With PBEsol, we obtain for TaTiAlO6(100) (P42nm) (slab thickness = 4.6 Å) an ionization energy of 8.00 eV.

With PBEsol+DMFT, we obtain for Pd3V (Pm-3m) a largest lasting moment of a d shell in the paramagnet of 1.628 μB and a largest instantaneous moment of a d shell of 2.386 μB.

Calculations on IrTi2Ge2(100) (P4/mnc) (slab thickness = 9.6 Å) with r2SCAN yield a surface energy of 1.55 J/m².

Calculations on the (100) surface of Cs2N3Br (P4/mbm) (9.4 Å film) with r2SCAN yield an ionization energy of 5.16 eV.

With MACE-MPA-0 (machine-learned potential), we obtain for Se substituting for Te (site 1 of 2) in Sn5Te6 (C2/m) (1 in 18) a substitution energy of -0.22 eV.

Calculations on vanadium at the Zn position in hexagonal ZnS (1-in-24 replacement) with SOGGA (remark: doubtful: it includes the strain energy of another functional's geometry) yield a substitution energy of 1.66 eV.

Calculations on Sn4MnTe4Se (I4) with r2SCAN yield a largest spin moment on one atom of 4.390 μB and an energy of mixing from MnSn4Te5 and MnSn4Se5 in the I4 structure of -2.003 meV/atom.

Calculations on the (010) surface of Tl2HgSe2 (Pbam) (5.7 Å film) with r2SCAN+rVV10 yield a calculated smallest direct gap of 1.650 eV.

With HSE06, we obtain for Ge_{Ga} (site 1 of 3) in AlGa3P2Sb2 (R3m) (1-in-12 replacement) a density of states within about 0.4 eV of the Fermi level of 0.077 states/eV per atom.

With r2SCAN, we obtain for the (010) surface of MgZrNi2 (Amm2) (8.4 Å film) a density of states within about 0.2 eV of the Fermi level of 0.759 states/eV per atom.

Calculations on In_{Mg} in Bi2MgBa2 (C2/c) (1-in-6 replacement) with LDA (remark: doubtful: it includes the strain energy of another functional's geometry) yield a substitution energy of 0.91 eV.

Calculations on K2AlGaSe4 (C2) with r2SCAN yield a longitudinal speed of sound in a polycrystal of 2.900 km/s, a transverse speed of sound in a polycrystal of 1.608 km/s and an elastic Debye temperature of 171.2 K.